## BiSbSeTe₂, two-dimensional (2D) nanosheet, -1.5% biaxial strain in its plane
r2SCAN+D3(BJ) results
remark: doubtful
electron affinity χ: 4.15 eV

## Sr₂BiTaO₆ in No. 148
GGA-PBEsol results
lattice parameter a: 5.994 Å
c-axis length: 14.19 Å
mass density: 7.463 g/cm3
mean NN distance: 2.125 Å

## rutile HfO₂ in No. 136
GGA-PBEsol results
mass density: 9.335 g/cm3
mean NN distance: 2.084 Å
lattice parameter a: 4.830 Å
c-axis length: 3.210 Å
⟨d⟩ from the Hf site to its 6 NNs: 2.085 Å
observed: HfO2 (phase not stated): density 10.2 g/cm³

## VS2 in Pa-3, +2% biaxial strain in the (001) plane
GGA-PBEsol results
remark: doubtful
N(E) within ~0.4 eV of EF: 0.926 states/eV per atom
spin polarization near the Fermi level: 53.15 %